Simulation summary

Within HSE06+D3(BJ), C2HgN2 (I-42d) is found to have a minimum optical phonon frequency ω_min at the Γ point (imaginary modes negative) of 34.82 cm-1.